First-principles data

CaAuCuGe2 [I-4m2]
functional: PET-OMat-S (machine-learned potential)
shear modulus (Hill average): 22.65 GPa
Young's modulus (Hill average): 61.53 GPa
elastic constant C11: 112.5 GPa
elastic constant C12: 31.74 GPa
elastic constant C13: 64.55 GPa
elastic constant C33: 116.8 GPa

rhombohedral Ag6Ca3SrGe2 [R3m, no. 160]
functional: PET-MAD-S 1.6 (machine-learned potential)
shear modulus (Hill average): 24.71 GPa
Young's modulus (Hill average): 65.12 GPa
elastic constant C11: 106.7 GPa
elastic constant C12: 49.85 GPa
elastic constant C13: 36.88 GPa
elastic constant C33: 83.14 GPa

Fe2Co3Ni [C2/m]
functional: PET-OMat-S (machine-learned potential)
shear modulus (Hill average): 61.61 GPa
Young's modulus (Hill average): 166.0 GPa
Poisson's ratio (Hill average): 0.347
longitudinal speed of sound in a polycrystal: 5.529 km/s
transverse speed of sound in a polycrystal: 2.674 km/s
elastic Debye temperature: 400.5 K

cubic KCsS [F-43m, no. 216]
functional: MACE-MPA-0+D3(BJ) (machine-learned potential)
shear modulus (Hill average): 5.59 GPa
Young's modulus (Hill average): 15.25 GPa
elastic constant C11: 32.87 GPa
elastic constant C12: 11.42 GPa
elastic constant C44: 3.51 GPa
Poisson's ratio (Hill average): 0.363